Computed values

[mBJ] Ga2Te5 (space group I4/m), +3% axial strain along [100] at fixed cross-section: average electron effective mass = 0.25 m₀
[GGA-PBEsol] AcMnTeO6 (space group P-31c): E_form = -2.05 eV/atom
[DFT-LDA] Zn3N2 (space group Fmmm): electronic density of states near the Fermi level (within about 0.2 eV) = 0.087 states/eV per atom
[GGA-PBEsol] EuNiSn3 (space group I4mm), -0.8% biaxial strain in the (001) plane: total magnetic moment per atom = 1.37 μ_B/atom